Computed values

When the gas-phase dissociative electron attachment e⁻ + Si(CF3)Cl2 → Si(CF3)Cl⁻ + Cl is calculated with PBE0-D3(BJ)//ωB97X-D3(BJ) (remark: not checked against measurements), the thermodynamic threshold energy at 0 K is 1.55 eV.
We ran HSE06 on the arsenic–gallium complex (As_Si–Ga_Si) in Si (in its lowest form at each charge) and found that its diagonal component of the isotropic elastic dipole tensor, P_11 = P_22 = P_33 (charge state 0, positive for lattice expansion) is 3.3 eV.
We ran HSE06 on N on O's site next to a vacancy of O in β-Ga2O3 (C2/m) (charge 0, spin 1/2, on the O site with 3 Ga at a mean 1.91 Å and the O site with 4 Ga at a mean 2.01 Å, about Cs symmetry, nucleus: Ga with 3 O at 1.85 to 1.88 Å, with the most spin) (remark: this charge is never the stable one; the isotropic part lacks core polarization) and found that its Fermi contact term for ⁶⁹Ga is 2589 MHz and its ⁶⁹Ga anisotropic hyperfine parameter b (A∥ = a + 2b) is 80.5 MHz.
When the gas-phase reaction Co(MeCp)2 + HF → Co(MeCp)F + MeCpH is calculated with CCSD(T)//PBE0-D3(BJ) (remark: not checked against measurements; the saddle lies below the separated products; a ground state's spin is unsure; a large T1 diagnostic; the products need a change of spin; the barrier from the reactants' complex may be much higher), the enthalpy of activation at 298 K (one step, relative to separated reactants) is 118.9 kJ/mol.
When the 180° domain wall on the (10-10) plane in wurtzite BN (the zigzag inversion boundary IDB*, at -2% biaxial strain across the polar axis) is calculated with r²SCAN+rVV10 (remark: not checked against measurements), the domain-wall energy is 908.7 mJ/m² and the difference in polarization between the domains on either side of the wall is 440.2 μC cm⁻².
When C on O's site near the interface of amorphous SiO2 on amorphous InGaZnO4 (model 2) (6.6 Å into the amorphous InGaZnO4 from interface 1) is calculated with HSE06 (remark: one site in one model; shallow levels aren't counted; includes a wider rearrangement of the stack), the charge state stable throughout the band gap of amorphous InGaZnO4 is 4 e.
When the decomposition of surface-bound MoO(OH)I2 to surface-bound MoO2I2 and hydrogen adatom on Mo(321) is calculated with optB88-vdW//rev-vdW-DF2 (remark: this method puts whole depositions too far uphill; a bond is so stretched that an adsorbate may be little more than its pieces), the ΔE of reaction with adsorbates at infinite separation is -0.73 eV.
We ran ωB97X-D3(BJ) on gaseous AlBrI2 (name: bromodiiodoaluminium) and found that its distance between Al and Br is 2.226 Å, its centre-to-ligand Al–I distance is 2.423 Å, its narrowest Br–Al–I angle is 119 °, its largest Br–Al–I bond angle is 120 ° and its I–Al–I interatomic angle is 121 °.
We ran r²SCAN+rVV10 on one Pd atom on a free-standing 1H-MoSe2 sheet with a MoSe3 vacancy complex cut from the top side, three Se neighbours of the missing Mo being absent (where it lands from below) and found that its Q_B(Pd) is -0.02 e, its Hirshfeld-partitioned spin magnetization on Pd is 0.00 Bohr magnetons, its total spin magnetic moment is 0 Bohr magnetons, its closest Pd–Se distance is 2.40 Å and its closest Pd–Mo distance is 2.73 Å.
When the etch step (*O)SiF3 + CH2F2(g) → *OCH2F + SiF4(g) (CH2F2 breaking the last Si-O back bond; once the site has reacted with 2 HF) on amorphous SiO2 with 4.1 OH per nm² (at the Si that starts bonded to F at 1.56, F at 1.57, F at 1.57 and O at 1.60 Å, whose 1.60 Å bond breaks, 1.45 nm² cell) is calculated with r²SCAN+rVV10 (remark: one patch of a glass that a learned potential made; one site of one small amorphous model; the surface is metastable, as it has a lower form), the pre-reaction highest occupied energy level of the slab with respect to vacuum is -8.19 eV, the lowest unoccupied level of the slab relative to the vacuum level before reaction is -1.76 eV and the Δμ_⊥ per cell (initial surface → TS, outward positive) is -0.21 e Å.
When the gas-phase Cl-loss channel [SiCl3(OH)]⁺ → [SiCl2(OH)]⁺ + Cl is calculated with ωB97M-V//ωB97X-D3(BJ) (remark: not checked against measurements), the fragmentation energy at 0 K is 1.08 eV.
When the fragmentation of gas-phase MnCl(CO)2⁺ to CO⁺ and neutral MnCl(CO) is calculated with ωB97M-V//ωB97X-D3(BJ) (remark: not checked against measurements), the fragmentation energy at 0 K is 7.90 eV.
We ran LAK on r²SCAN geometries on a Zn atom (bonded to 4 O; 3.80 Å from the defect) at interstitial H (charge -1; as a hydroxyl; nearest metals In at 2.5 Å, In at 2.5 Å, In at 2.6 Å, Zn at 2.9 Å and Ga at 3.1 Å) in a-InGaZnO4 (remark: such values missed their lab check; a learned potential made the glass; metals trap two of the electrons, and in HSE06 such forms are almost never as stable as charge +1; includes a lasting rearrangement of the glass; the sign means little, as η is near 1) and found that its QCC C_Q for Zn-67 is -26.5 MHz.
When the fragmentation of gas-phase AuCl(C2H4)⁺ to C2H4⁺ and neutral AuCl is calculated with ωB97M-V//ωB97X-D3(BJ) (remark: not checked against measurements), the fragmentation energy at 0 K is 2.59 eV.
We ran RPBE-D3//r²SCAN+rVV10 on H2S on the clean rutile SnO2(110) surface (coverage 0.78 per nm², reacted: split into SH (on Sn) and H (on O), 1 S-H bond opened) (remark: not checked against measurements; depends on the slab's thickness) and found that its adsorption energy with surface reaction, referenced to the gas-phase molecule (exothermic negative) is -1.74 eV.
When the reactant complex of the gas-phase protolysis AlF3 + CH3CH(CH3)OH → Al(CH3CH(CH3)O)F2 + HF (singlet) is calculated with ωB97X-D3(BJ), the separation of the hydrogen and fluorine atoms between which the reaction forms a bond is 2.55 Å and the Mayer bond order of the H–F bond formed in the reaction is 0.00.
We ran r²SCAN-D4//ωB97X-D3(BJ) on the gas-phase dissociative ionization e⁻ + InF3 → InF2 + F⁺ + 2 e⁻ (remark: not checked against measurements) and found that its thermodynamic threshold energy at 0 K is 21.80 eV.
We ran transition-state theory on RPBE with PBEsol's prefactor on a single Co adatom on two layers of pseudomorphic Co on Cu(111) (remark: not checked against measurements; the added element's arrangement is assumed) and found that its per-path rate constant for hopping in the lowest-barrier direction at 25 °C is 6.1e+10 s⁻¹ and its per-path rate constant for hopping in the lowest-barrier direction at 100 °C is 1.3e+11 s⁻¹.
When the gas-phase reaction SiF2(CH3)2 → SiF2(CH2)(CH3) + H is calculated with ωB97M-V//PBE0-D3(BJ) (remark: not checked against measurements), the enthalpy change for the reaction at 298 K is 429.5 kJ/mol.
When a surface Ti atom (bonded to 7 Si, and to O of the adsorbate; level with the adsorbate-free surface's top heavy atom; one of 2 alike) beside reacted H2O2 (split into OH (on Ti) and OH (on Si and Ti)) on bare, unpassivated (001) surface of the C54 polymorph of TiSi2 (coverage 0.64 per nm²) is calculated with RPBE ΔSCF on r²SCAN+rVV10 geometries (remark: its lab check passed, but had no case like this; the thin slab distorts; the surface is metastable, as it has a lower form; its calibration, in a metal, may not carry over; other products may be lower), the Fermi-referenced Ti 2p3/2 XPS binding energy calibrated to a single measured peak is 454.05 eV.
When the 8-formula-unit perovskite SrHfO3 cell containing 1 Y and 1 Nb in place of Hf atoms (lowest arrangement found, stress-free, space group P-1) is calculated with r²SCAN+rVV10 (remark: not checked against measurements), the computed bandgap is 3.4 eV.
When the reaction C4H10O3P* + H2O → BuPO3H2 + OH* at a full inhibitor layer of butylphosphonic acid (bound by BuPO3H2 + OH* → PC4H10O3* + H2O; 3.3 per nm²) on non-crystalline HfO2 with 6.7 surface OH groups per square nanometer (1.19 nm² cell, gas at 10 Pa) is calculated with transition-state theory on r²SCAN+rVV10 (remark: this method missed its lab check on layers' densities and losses; one patch of a glass that a learned potential made; the saddle may be that of another motion), the decadic logarithm of the reverse reaction rate constant, k in s⁻¹, at 250 °C is 11.6 and the log10 of the probability of reaction per gas-surface collision at 250 °C is -16.0.
When the gas-phase ion-pair formation e⁻ + TiCl2(NH2)2 → TiCl2(NH2)⁺ + NH2⁻ + e⁻ is calculated with r²SCAN-D4//ωB97X-D3(BJ) (remark: not checked against measurements), the thermodynamic threshold energy at 0 K is 10.82 eV.
When the reaction [C5H7O2]* + MoCl5 → Cl* + [C5H7O2]MoCl4* at a full inhibitor layer of acetylacetone (enol) (bound by Hacac + OH* → C5H7O2* + H2O; 2.8 per nm²), less one molecule per cell, on wz-CoO(0001) with 5.7 bridging OH nm⁻², as a model of the native oxide on cobalt (1.40 nm² cell, gas at 10 Pa) is calculated with transition-state theory on HSE06-D3(BJ)//r²SCAN+rVV10 (remark: not checked against measurements; its electronic state is in doubt; with estimated vibrations), the log10 of the forward rate per site in s⁻¹ at 400 °C, ignoring the reverse reaction is -3.2.